DFT results

monoclinic Cu2SiS3 (Cc) by r²SCAN → B_0 89 GPa
Ga2Fe3Ge (P6/mmm) by r²SCAN → B_0 117 GPa